{"formula": "F6KRbRh", "sg": "F-43m, no. 216", "xc": "PBEsol", "lattice constant a [Å]": 8.404, "density [g/cm³]": 3.822, "mean distance to the nearest neighbour [Å]": 2.160, "shortest distance from Rb to its first shell of neighbours [Å]": 2.976, "longest distance from Rb to its first shell of neighbours [Å]": 2.976}